Calculated properties

Q: What does r2SCAN+U give for Ca4 Co1 O14 Si4 Zn1 in P-4?
A: The ⟨V_Bader⟩(Ca) is 12.5 Å3, the ⟨V_Bader⟩(Zn) is 10.0 Å3, the ⟨V_Bader⟩(Co) is 10.7 Å3, the ⟨V_Bader⟩(Si) is 2.9 Å3 and the ⟨V_Bader⟩(O) is 16.0 Å3.

Task: estimate the r2SCAN meta-GGA result for AgHgInF6 in P42nm.
Answer: ⟨V_Bader⟩(Ag) 20.2 Å3, ⟨V_Bader⟩(Hg) 19.0 Å3, ⟨V_Bader⟩(In) 11.4 Å3 and ⟨V_Bader⟩(F) 15.6 Å3

Q: What does r2SCAN meta-GGA give for Ba3 Ge1 O5 in P-43m?
A: The ⟨V_Bader⟩(Ba) is 25.9 Å3, the ⟨V_Bader⟩(Ge) is 8.5 Å3 and the ⟨V_Bader⟩(O) is 17.4 Å3.

Task: estimate the r2SCAN+U result for Ag1 Cl6 Np1 Tl1 in P-31c.
Answer: ⟨V_Bader⟩(Tl) 33.8 Å3, ⟨V_Bader⟩(Ag) 19.7 Å3, ⟨V_Bader⟩(Np) 18.4 Å3 and ⟨V_Bader⟩(Cl) 33.4 Å3

Q: What does r2SCAN meta-GGA give for pyrochlore Cu2Hg2SF6?
A: The ⟨V_Bader⟩(Cu) is 8.9 Å3, the ⟨V_Bader⟩(Hg) is 19.3 Å3, the ⟨V_Bader⟩(S) is 19.4 Å3 and the ⟨V_Bader⟩(F) is 13.2 Å3.

Task: estimate the r2SCAN meta-GGA result for Ca2 Ge3 Pt7 Sc1 in I-4m2.
Answer: ⟨V_Bader⟩(Ca) 13.0 Å3, ⟨V_Bader⟩(Sc) 9.3 Å3, ⟨V_Bader⟩(Pt) 22.1 Å3 and ⟨V_Bader⟩(Ge) 15.7 Å3

Q: What does r2SCAN meta-GGA give for omega-phase zirconium?
A: The ⟨V_Bader⟩(Zr) is 23.1 Å3.

Task: estimate the r2SCAN meta-GGA result for Ag2 F6 Tl1 in P2_1/c.
Answer: ⟨V_Bader⟩(Tl) 15.8 Å3, ⟨V_Bader⟩(Ag) 17.8 Å3 and ⟨V_Bader⟩(F) 15.7 Å3

Task: estimate the r2SCAN meta-GGA result for Ag1 Dy1 Si1 in P-62m.
Answer: ⟨V_Bader⟩(Dy) 16.8 Å3, ⟨V_Bader⟩(Ag) 20.4 Å3 and ⟨V_Bader⟩(Si) 22.2 Å3

Q: What does r2SCAN meta-GGA give for Au2 Ge1 La1 Zn1 in I-4m2?
A: The ⟨V_Bader⟩(La) is 22.7 Å3, the ⟨V_Bader⟩(Au) is 24.9 Å3, the ⟨V_Bader⟩(Zn) is 14.4 Å3 and the ⟨V_Bader⟩(Ge) is 18.0 Å3.

Task: estimate the r2SCAN meta-GGA result for Zr2NiGa3 in Cm.
Answer: ⟨V_Bader⟩(Zr) 15.2 Å3, ⟨V_Bader⟩(Ni) 15.9 Å3 and ⟨V_Bader⟩(Ga) 17.7 Å3

Q: What does r2SCAN meta-GGA give for FeNi5Al4 in P4/mmm?
A: The ⟨V_Bader⟩(Fe) is 10.8 Å3, the ⟨V_Bader⟩(Ni) is 16.6 Å3 and the ⟨V_Bader⟩(Al) is 5.8 Å3.

Task: estimate the r2SCAN+U+rVV10 result for Br6 Co2 Cu1 in C2/c.
Answer: ⟨V_Bader⟩(Cu) 13.5 Å3, ⟨V_Bader⟩(Co) 13.8 Å3 and ⟨V_Bader⟩(Br) 34.8 Å3

Q: What does r2SCAN+rVV10 give for Ca1 Na4 Si2 Te6 in C2?
A: The ⟨V_Bader⟩(Na) is 10.3 Å3, the ⟨V_Bader⟩(Ca) is 15.0 Å3, the ⟨V_Bader⟩(Si) is 15.8 Å3 and the ⟨V_Bader⟩(Te) is 50.5 Å3.

Q: What does r2SCAN meta-GGA give for ordered ScHf0.5Zr0.5 in Pmm2?
A: The ⟨V_Bader⟩(Sc) is 16.2 Å3, the ⟨V_Bader⟩(Hf) is 33.3 Å3 and the ⟨V_Bader⟩(Zr) is 29.2 Å3.

Q: What does r2SCAN meta-GGA give for Nb2CuZn in P4/mmm?
A: The ⟨V_Bader⟩(Nb) is 15.6 Å3, the ⟨V_Bader⟩(Cu) is 14.8 Å3 and the ⟨V_Bader⟩(Zn) is 15.3 Å3.

Q: What does r2SCAN meta-GGA give for Mg1 S4 Sc1 V1 in Imma?
A: The ⟨V_Bader⟩(Mg) is 6.5 Å3, the ⟨V_Bader⟩(Sc) is 10.0 Å3, the ⟨V_Bader⟩(V) is 10.0 Å3 and the ⟨V_Bader⟩(S) is 29.1 Å3.

Task: estimate the r2SCAN+rVV10 result for C20H24N2O6 in P-1.
Answer: ⟨V_Bader⟩(C) 9.1 Å3, ⟨V_Bader⟩(H) 5.5 Å3, ⟨V_Bader⟩(O) 17.3 Å3 and ⟨V_Bader⟩(N) 11.0 Å3

Task: estimate the r2SCAN meta-GGA result for Mo6 S4 Se4 Sr1 in P1.
Answer: ⟨V_Bader⟩(Sr) 19.4 Å3, ⟨V_Bader⟩(Mo) 13.8 Å3, ⟨V_Bader⟩(Se) 27.5 Å3 and ⟨V_Bader⟩(S) 24.4 Å3

Q: What does r2SCAN meta-GGA give for Cr1 Np1 S6 Sr2 in P2_1/c?
A: The ⟨V_Bader⟩(Sr) is 18.7 Å3, the ⟨V_Bader⟩(Cr) is 9.8 Å3, the ⟨V_Bader⟩(Np) is 17.9 Å3 and the ⟨V_Bader⟩(S) is 27.4 Å3.

Task: estimate the r2SCAN meta-GGA result for Cu4 Ga3 Si1 Y2 in P-4m2.
Answer: ⟨V_Bader⟩(Y) 15.7 Å3, ⟨V_Bader⟩(Cu) 16.0 Å3, ⟨V_Bader⟩(Ga) 17.2 Å3 and ⟨V_Bader⟩(Si) 17.9 Å3

Q: What does r2SCAN meta-GGA give for CaPt2Ge3 in C2/m?
A: The ⟨V_Bader⟩(Ca) is 13.6 Å3, the ⟨V_Bader⟩(Pt) is 23.9 Å3 and the ⟨V_Bader⟩(Ge) is 16.9 Å3.

Q: What does r2SCAN+rVV10 give for Ba2OS in Cmc21?
A: The ⟨V_Bader⟩(Ba) is 29.5 Å3, the ⟨V_Bader⟩(O) is 22.6 Å3 and the ⟨V_Bader⟩(S) is 37.2 Å3.

Q: What does r2SCAN meta-GGA give for Hf3 Ir1 Rh2 in P-3m1?
A: The ⟨V_Bader⟩(Hf) is 13.0 Å3, the ⟨V_Bader⟩(Rh) is 20.3 Å3 and the ⟨V_Bader⟩(Ir) is 24.2 Å3.